| Crystal | Space group | Theory | Bulk modulus [GPa] |
|---|---|---|---|
| trigonal Ti4Mg2CN | #164 | PET-MAD-S 1.6 (machine-learned potential) | 104 |